Calculated properties

Crystal; Case; Theory; Remark; Result
hydroxyl-covered (0001) face of alpha-Al2O3 bearing 15.3 bridged OH groups per square nanometre; "C atom (in C3H7AlO; bonded to 3 H and C; one of 2 alike) of the adsorbed product of the step O-H* + O-AlMe(OiPr)* → (O)2Al(OiPr)* + CH4 (earlier: AlMe2(OiPr) monomer binds at O-H and loses Me as CH4), adsorbed at an areal density of 0.73/nm²"; HSE06 ΔSCF on r²SCAN+rVV10 geometries; "its lab check passed, but had no case like this; the product may have lower forms"; C 1s binding energy (referenced to the vacuum level of the adsorbate-free surface, calibrated to one measured line) 289.20 eV
α-cristobalite SiO2(101) with 4.9 single silanols per nm²; "C atom (in C4H13N2OSn; bonded to 3 H and N; one of 4 alike) of the adsorbed product of the step O-Sn(NMe2)3* + H2O → O-Sn(NMe2)2(OH)* + HNMe2 (earlier: Sn(NMe2)4 binds at O-H and loses NMe2 as HNMe2), coverage 0.61 per nm²"; PBEsol ΔSCF on r²SCAN+rVV10 geometries; "its lab check passed, but had no case like this; the product may have lower forms"; C 1s binding energy (referenced to the vacuum level of the adsorbate-free surface, calibrated to one measured line) 291.18 eV
Si(100)-2×1 surface saturated with H–Si–Si–OH dimers, all oriented the same way within a row; "C atom (in C5H9N2, which has no bond to the surface; bonded to H, C and N; one of 2 alike) of reacted 1,3-dimethylimidazol-2-ylidene (turned into C5H9N2 (with H from the slab, with no bond to the surface)), adsorbed at an areal density of 0.85/nm²"; r²SCAN ΔSCF on r²SCAN+rVV10 geometries; "other products may be lower; less sure, as electrons probably drifted into a level that the hole pulls down"; C 1s binding energy (referenced to the vacuum level of the adsorbate-free surface, calibrated to one measured line) 291.69 eV
adsorbate-free Ru (0001) facet; "C atom (in C3H9Si; bonded to 3 H and Si) of reacted SiMe3Cl (split into C3H9Si (on Ru) and Cl (on Ru)), adsorbed at an areal density of 0.99/nm²"; PBEsol ΔSCF on r²SCAN+rVV10 geometries; "its lab check passed, but had no case like this; other products may be lower"; Fermi-referenced C 1s XPS binding energy calibrated to a single measured peak 283.55 eV
adsorbate-free Mo (110) facet; "C atom (bonded to H, 2 C and Ru; one of 3 alike) of intact adsorbed (2,4-dimethylpentadienyl)(ethylcyclopentadienyl)ruthenium, adsorbed at an areal density of 0.89/nm²"; RPBE ΔSCF on r²SCAN+rVV10 geometries; "its lab check passed, but had no case like this; partly dissociated, with a bond stretched by over 18%"; Fermi-referenced C 1s XPS binding energy calibrated to a single measured peak 284.23 eV
hydroxylated monoclinic HfO2(001) surface (7.6 bridging OH/nm²); "C atom (in C5H7O2; bonded to 3 H and C; one of 2 alike) of reacted acetylacetone (enol) (split into C5H7O2 (on Hf) and H (on O)), adsorbed at an areal density of 0.95/nm²"; PBEsol ΔSCF on r²SCAN+rVV10 geometries; "its lab check passed, but had no case like this; other products may be lower"; C 1s binding energy (referenced to the vacuum level of the adsorbate-free surface, calibrated to one measured line) 289.82 eV
bare W(110); "C atom (bonded to O and 2 C, and to W of the surface; one of 2 alike) of intact adsorbed hexafluoroacetylacetone (enol), coverage 0.88 per nm²"; PBEsol ΔSCF on r²SCAN+rVV10 geometries; its lab check passed, but had no case like this; Fermi-referenced C 1s XPS binding energy calibrated to a single measured peak 285.72 eV
bare RuAl(110); "C atom (bonded to H, 2 C and Ru; C-C 1.44 to 1.46 Å, C-Ru 2.12 Å; one of 2 alike) of intact adsorbed Ru(EtCp)2, coverage 1.00 per nm²"; RPBE ΔSCF on r²SCAN+rVV10 geometries; "its lab check passed, but had no case like this; partly dissociated, with a bond stretched by over 18%; at best metastable, as a reacted form is lower"; Fermi-referenced C 1s XPS binding energy calibrated to a single measured peak 284.15 eV